Calculated properties

Calculations on the (110) face of Zr2Pt3Si4 in No. 64 (slab thickness = 7.6 Å) with HSE06 yield a calculated band gap of 0.00 eV.
Calculations on the (101) face of Co2PtNi2Al5 in No. 123 (slab thickness = 8.3 Å) with r²SCAN yield a calculated band gap of 0.00 eV.
Calculations on the (001) face of TaRh2 in No. 63 (slab thickness = 7.8 Å) with HISS yield a calculated band gap of 0.00 eV.
Calculations on ordered HfAs0.5P0.5 in No. 166 with OFR2 yield a calculated band gap of 0.00 eV.